Calculated properties

monoclinic ZrO2 (P21/c), C on O's site next to Ga on Zr's site, charge +1, on the O site with 3 Zr at 2.05 to 2.16 Å by r2SCAN meta-GGA (remark: such values missed their lab check) => initial-state ΔEB(O 1s) w.r.t. perfect crystal (one atom at r = 3.1 Å from defect center, higher-valued of 2 site types at this r) 0.31 eV, O 1s binding energy shift relative to defect-free bulk in the initial-state approximation (single atom 3.4 Å from the defect centre) 0.10 eV, O 1s binding energy shift from the defect-free crystal in the initial-state approximation, for one atom 3.7 Å from the defect centre (lower value of 2 site types at this distance) 0.25 eV, initial-state ΔEB(O 1s) w.r.t. perfect crystal (one atom at r = 3.7 Å from defect center, higher-valued of 2 site types at this r) 0.36 eV, O 1s binding energy shift relative to defect-free bulk in the initial-state approximation (single atom 4.0 Å from the defect centre) 0.16 eV, O 1s binding energy shift relative to defect-free bulk in the initial-state approximation (single atom 4.1 Å from the defect centre) 0.13 eV